* LiCuBr2 (Pmn2_1, #31): PET-OMAD-S (machine-learned potential) lowest zone-centre optic mode frequency (negative when imaginary) 32.21 cm⁻¹
* LaAl7N8 (P4/mmm, #123): PET-OMat-S (machine-learned potential) lowest zone-centre optic mode frequency (negative when imaginary) -528.8 cm⁻¹